Computed values

When the reaction Zr(acac)2* + 2 F* → Zr vacancy + ZrF2(acac)2(g) at a top Zr atom (originally bonded to 6 F; already out on the surface, 6.4 Å from its lattice site) on fluorinated (-111) surface of monoclinic ZrO2 with 18.0 F atoms per nm² (rebuilt surface, 1.33 nm² simulation cell) is calculated with ωB97M-V//r2SCAN+rVV10 (remark: not checked against measurements; the last uptake includes an O atom's return to its site; the surface has many rebuilt forms, and lower ones may exist; the surface is metastable, as it has a lower form), the energy cost of releasing the etch product from the surface into the gas phase is 3.81 eV.